CaMg4ZnP4 (space group P3m1) was studied in r2SCAN, of the electrons alone, at long wavelengths, where its refractive index equals 2.834 and its birefringence equals 0.055.

MgBeSi2N4 (space group Pc) was studied in r2SCAN, of the electrons alone, at long wavelengths, where its refractive index equals 2.047 and its birefringence equals 0.019.

perovskite RbPdF3 was studied in PBEsol, of the electrons alone, where its refractive index equals 4.823 and its birefringence equals 0.000.

Cs3AgS2 (space group R-3c) was studied in r2SCAN, of the electrons alone, where its refractive index equals 1.859 and its birefringence equals 0.165.

YCuTe2 (space group P3m1) was studied in r2SCAN, of the electrons alone, where its refractive index equals 3.255 and its birefringence equals 0.034.

LiAl(CO3)2 (space group R-3) was studied in HSE06, of the electrons alone, at long wavelengths, where its refractive index equals 1.633 and its birefringence equals 0.195.

Within r2SCAN, of the electrons alone, at long wavelengths, chabazite-type AlPO4 is found to have a refractive index of 1.300 and a birefringence of 0.001. In the lab, AlPO4 (berlinite, hexagonal, P3121) shows a refractive index of 1.529 (at 589 nm).

Within r2SCAN, of the electrons alone, at long wavelengths, CsKPtP2 (space group Cmcm) is found to have a refractive index of 2.615 and a birefringence of 0.885.